Within r2SCAN+rVV10, C₄H₁₄N₂O₇S₂Zn (space group P-1, No. 2) is found to have a [1−10] hole mass of 1.9 m_e and a m_h* at 5° from [110] of 33 m_e.
Ca₃Be₂TiSi₂As₆O₂₀ (space group P-3c1, No. 165) was studied in DFT-r2SCAN, where its Be NQCC (absolute value) equals 0.119 MHz, its max. NQR freq. (Be) equals 0.059 MHz, its EFG V_zz (Ti) equals -1.32 ×10²¹ V/m², its Ti quadrupolar asymmetry parameter η_Q equals 0.00, its Ti NQCC (absolute value) equals 7.91 MHz and its max. NQR freq. (Ti) equals 1.69 MHz.